How well do first-principles methods describe Mg2Cu3Ge (P63/mmc)?

Lattice constant c: calculated: DFT-r2SCAN 7.97 Å | measured: 8.051 Å (Cu3Mg2Si type, hexagonal, single crystal)
Lattice constant a: calculated: DFT-r2SCAN 5.008 Å | measured: 5.058 Å (Cu3Mg2Si type, hexagonal, single crystal)